Simulation summary

At the LAK on r2SCAN geometries level, an O atom (bonded to 3 Ga; 2.77 Å from the defect) at an O vacancy holding one H (charge -1; as H on metal; the missing O was bonded to 3 Ga; nearest metals Ga at 1.5 Å, Ga at 1.7 Å, Ga at 2.1 Å, Zn at 3.6 Å and Ga at 3.6 Å) in a-Ga-Zn-O (cation ratio Ga:Zn = 2:1) (remark: such values missed their lab check; a learned potential made the glass; metals trap two of the electrons) shows a quadrupole coupling C_Q of ¹⁷O of 6.41 MHz.